First-principles data

Calculations on Zn on Sn's site in rutile SnO2 (space group P42/mnm) (charge +2, spin 2, about C2v symmetry, nucleus: O with 2 Sn at 2.16 Å and 1 Zn at 2.33 Å, with the most spin, mean of 2 alike) with DD-PBE0 on HSE06 geometries (remark: a lower, rearranged state exists) yield a ¹⁷O hyperfine coupling (Axx + Ayy + Azz)/3 of -12.2 MHz, a ¹⁷O anisotropic hfi parameter (A∥ − a)/2 of -33.8 MHz, a quadrupolar coupling constant χ of oxygen-17 of -14.3 MHz and a Voronoi spin population of the atom of 0.934 electrons.
With r²SCAN on HSE06 geometries, we obtain for La on Zr's site next to N on O's site in monoclinic ZrO2 (space group P21/c) (charge +3, spin 1/2, on the O site with 3 Zr at a mean 2.09 Å, about C1 symmetry, nucleus: O with 1 N at 1.36 Å and 3 Zr at 2.30 to 2.36 Å, 1.36 Å from the atom with the most spin) (remark: in a test radical the isotropic part was over 25% off the all-electron value) a ¹⁷O hyperfine coupling (Axx + Ayy + Azz)/3 of -22.7 MHz and a ¹⁷O anisotropic hfi parameter (A∥ − a)/2 of -23.7 MHz.
With DD-PBE0 on HSE06 geometries, we obtain for a substitutional Al impurity at the Si site next to a H interstitial defect in hafnium orthosilicate (HfSiO4) (space group #141) (charge -1, spin 1/2, about C1 symmetry, nucleus: O with 1 Al at 1.75 Å, 1 H at 1.90 Å and 2 Hf at 2.04 to 2.20 Å, 1.9 Å from the atom with the most spin) (remark: this charge is never the stable one) a ¹⁷O hyperfine coupling (Axx + Ayy + Azz)/3 of -62.8 MHz, a ¹⁷O anisotropic hfi parameter (A∥ − a)/2 of -20.4 MHz, a quadrupolar coupling constant χ of oxygen-17 of 0.82 MHz and a Voronoi spin population of the atom of 0.117 electrons.
Calculations on a substitutional Al impurity at the Ga site next to a substitutional Li impurity at the Ga site in monoclinic gallia (charge +1, spin 3/2, on the Ga site with 4 O at a mean 1.84 Å and the Ga site with 6 O at a mean 2.00 Å, about C1 symmetry, nucleus: O with 1 Al at 1.94 Å, 1 Li at 1.94 Å and 1 Ga at 2.05 Å, with the most spin) with DD-PBE0 on HSE06 geometries (remark: the ground state is unsure) yield a ¹⁷O hyperfine coupling (Axx + Ayy + Azz)/3 of -17.0 MHz, a ¹⁷O anisotropic hfi parameter (A∥ − a)/2 of -44.6 MHz, a quadrupolar coupling constant χ of oxygen-17 of -15.1 MHz and a Voronoi spin population of the atom of 0.919 electrons.
With PBEsol on HSE06 geometries, we obtain for a substitutional Li impurity at the Al site next to a substitutional O impurity at the N site in 2H-aluminum nitride (charge 0, spin 1/2, about Cs symmetry, nucleus: O with 3 Al at 1.86 to 1.88 Å and 1 Li at 2.03 Å, part of the defect, 3.42 Å from the atom with the most spin) a ¹⁷O hyperfine coupling (Axx + Ayy + Azz)/3 of 0.20 MHz, a ¹⁷O anisotropic hfi parameter (A∥ − a)/2 of -0.48 MHz, a quadrupolar coupling constant χ of oxygen-17 of 2.41 MHz and a Voronoi spin population of the atom of 0.002 electrons.
With PBEsol on HSE06 geometries, we obtain for a substitutional Ge impurity at the Al site next to a substitutional Ge impurity at the Al site in alpha-aluminium oxide (space group #167) (charge -1, spin 1/2, about C1 symmetry, nucleus: O with 3 Al at 1.85 to 1.98 Å and 1 Ge at 2.14 Å, 2.14 Å from the atom with the most spin) (remark: this charge is never the stable one) a ¹⁷O hyperfine coupling (Axx + Ayy + Azz)/3 of -39.6 MHz, a ¹⁷O anisotropic hfi parameter (A∥ − a)/2 of -8.25 MHz, a quadrupolar coupling constant χ of oxygen-17 of 2.14 MHz and a Voronoi spin population of the atom of 0.053 electrons.
With r²SCAN on HSE06 geometries, we obtain for a substitutional F impurity at the O site next to a H interstitial defect in alpha-quartz germanium oxide (charge +1, spin 1/2, about C1 symmetry, nucleus: O with 2 Ge at 1.77 to 1.78 Å, 2.42 Å from the atom with the most spin) (remark: this charge is never the stable one; in a test radical the isotropic part was over 25% off the all-electron value) a ¹⁷O hyperfine coupling (Axx + Ayy + Azz)/3 of -171 MHz and a ¹⁷O anisotropic hfi parameter (A∥ − a)/2 of -14.1 MHz.
Calculations on Al on Hf's site next to Sn on Hf's site in monoclinic HfO2 (space group P21/c) (charge 0, spin 1/2, about C1 symmetry, nucleus: O with 3 Hf at 2.03 to 2.16 Å, 2.92 Å from the atom with the most spin) with DD-PBE0 on HSE06 geometries (remark: a lower, rearranged state exists) yield a ¹⁷O hyperfine coupling (Axx + Ayy + Azz)/3 of -4.35 MHz, a ¹⁷O anisotropic hfi parameter (A∥ − a)/2 of -4.83 MHz, a quadrupolar coupling constant χ of oxygen-17 of -1.04 MHz and a Voronoi spin population of the atom of 0.026 electrons.
Calculations on a substitutional Ag impurity at the Zn site next to a substitutional In impurity at the Zn site in zincite (zinc(II) oxide) (charge +1, spin 1/2, about C1 symmetry, nucleus: O with 3 Zn at 1.93 to 1.99 Å and 1 Ag at 2.07 Å, 2.07 Å from the atom with the most spin) with DD-PBE0 on HSE06 geometries yield a ¹⁷O hyperfine coupling (Axx + Ayy + Azz)/3 of -21.2 MHz, a ¹⁷O anisotropic hfi parameter (A∥ − a)/2 of -24.5 MHz, a quadrupolar coupling constant χ of oxygen-17 of -1.92 MHz and a Voronoi spin population of the atom of 0.145 electrons.
Calculations on a substitutional La impurity at the Zr site next to an O vacancy in zirconium orthosilicate (ZrSiO4) (space group #141) (charge -2, spin 1/2, about Cs symmetry, nucleus: O with 1 Si at 1.62 Å, 1 Zr at 2.10 Å and 1 La at 2.47 Å, 5.19 Å from the atom with the most spin, mean of 2 alike) with DD-PBE0 on HSE06 geometries yield a ¹⁷O hyperfine coupling (Axx + Ayy + Azz)/3 of -6.50 MHz, a ¹⁷O anisotropic hfi parameter (A∥ − a)/2 of -1.35 MHz, a quadrupolar coupling constant χ of oxygen-17 of -3.81 MHz and a Voronoi spin population of the atom of 0.019 electrons.
With PBEsol on HSE06 geometries, we obtain for Ge on Y's site next to a vacancy of Y in cubic Y2O3 (space group Ia-3) (charge -1, spin 1/2, on the Y site with 6 O at a mean 2.28 Å and the Y site with 6 O at a mean 2.28 Å, about C1 symmetry, nucleus: O with 1 Ge at 1.81 Å and 3 Y at 2.42 to 2.50 Å, 2.89 Å from the atom with the most spin) (remark: this charge is never the stable one) a ¹⁷O hyperfine coupling (Axx + Ayy + Azz)/3 of -0.65 MHz, a ¹⁷O anisotropic hfi parameter (A∥ − a)/2 of -4.65 MHz, a quadrupolar coupling constant χ of oxygen-17 of -4.86 MHz and a Voronoi spin population of the atom of 0.026 electrons.
With r²SCAN on HSE06 geometries, we obtain for Al on Zr's site next to F on O's site in HfZrO4 (space group Pc) (polar orthorhombic phase, Hf and Zr in alternate (001) planes, charge +1, spin 1/2, on the O site with 2 Hf and 1 Zr at a mean 2.11 Å, about C1 symmetry, nucleus: O with 1 Al at 1.89 Å, 1 Hf at 2.30 Å and 1 Zr at 2.60 Å, with the most spin) (remark: a lower, rearranged state exists; in a test radical the isotropic part was over 25% off the all-electron value) a ¹⁷O hyperfine coupling (Axx + Ayy + Azz)/3 of -89.1 MHz and a ¹⁷O anisotropic hfi parameter (A∥ − a)/2 of -103 MHz.
Calculations on a substitutional Ga impurity at the Si site next to a substitutional S impurity at the O site in low quartz (silicon dioxide) (charge 0, spin 1/2, about C1 symmetry, nucleus: O with 1 Si at 1.59 Å and 1 Ga at 1.79 Å, 2.89 Å from the atom with the most spin) with HSE06 yield a ¹⁷O hyperfine coupling (Axx + Ayy + Azz)/3 of -14.3 MHz, a ¹⁷O anisotropic hfi parameter (A∥ − a)/2 of -7.98 MHz, a quadrupolar coupling constant χ of oxygen-17 of -4.63 MHz, an asymmetry of the EFG tensor of 0.32, a Voronoi spin population of the atom of 0.046 electrons and a s contribution to the site's PAW-sphere spin magnetisation of 0.002 electrons.
Calculations on Ag on Ti's site in tetragonal SrTiO3 (space group I4/mcm) (charge -2, spin 1/2, about Ci symmetry, nucleus: O with 2 Ti at 1.88 to 2.01 Å and 2 Sr at 2.57 to 2.65 Å, 5.9 Å from the atom with the most spin, mean of 2 alike) with DD-PBE0 on HSE06 geometries (remark: some of the distortion may be the host's own) yield a ¹⁷O hyperfine coupling (Axx + Ayy + Azz)/3 of -2.57 MHz, a ¹⁷O anisotropic hfi parameter (A∥ − a)/2 of -0.71 MHz, a quadrupolar coupling constant χ of oxygen-17 of -0.75 MHz and a Voronoi spin population of the atom of 0.004 electrons.
Calculations on a substitutional Li impurity at the Mg site next to a substitutional Ti impurity at the Mg site in periclase (magnesia) (charge 0, spin 1/2, about Cs symmetry, nucleus: O with 5 Mg at 2.11 to 2.13 Å and 1 Ti at 2.13 Å, 2.13 Å from the atom with the most spin) with HSE06 yield a ¹⁷O hyperfine coupling (Axx + Ayy + Azz)/3 of 0.93 MHz, a ¹⁷O anisotropic hfi parameter (A∥ − a)/2 of -3.45 MHz, a quadrupolar coupling constant χ of oxygen-17 of -0.73 MHz, an asymmetry of the EFG tensor of 0.77, a Voronoi spin population of the atom of 0.024 electrons and a net p-electron spin within the atom's projector augmented-wave sphere of 0.008 electrons.
Calculations on a substitutional Tc impurity at the Ti site in rutile (titania) (charge +1, spin 1, about C2 symmetry, nucleus: O with 2 Ti at 1.94 Å and 1 Tc at 2.04 Å, 2.04 Å from the atom with the most spin) with PBEsol on HSE06 geometries yield a ¹⁷O hyperfine coupling (Axx + Ayy + Azz)/3 of 1.47 MHz, a ¹⁷O anisotropic hfi parameter (A∥ − a)/2 of -1.63 MHz, a quadrupolar coupling constant χ of oxygen-17 of -2.31 MHz and a Voronoi spin population of the atom of 0.026 electrons.